DFT results

a free-standing (100) film of 8 cation layers cut from tetragonal (P42/nmc) ZrO2, indexed on a 3.6 × 3.6 × 5.2 Å cell, with 1 HCl taken up on each face per 37 Å² cell
functional: r²SCAN+rVV10
remark: not checked against measurements; rough, as the bare film leaves this phase
energy change from the bare film (per HCl taken up, negative if favorable): -2.026 eV

free-standing (001) slab of tetragonal (P42/nmc) HfO₂ with 2 cation layers, each surface loses 2 O per 25 Å² cell and gains 2 F per O lost, hkl referred to a 3.6 × 3.6 × 5.2 Å cell
functional: one-shot HSE06 on r²SCAN+rVV10 orbitals and geometries
remark: not checked against measurements; the film left that phase as it relaxed, and what it became depends on the search; the bare film was held to its symmetry
energy change from the bare film (per O replaced by 2 F, taking up HF and giving off H2O, negative if favorable): -2.069 eV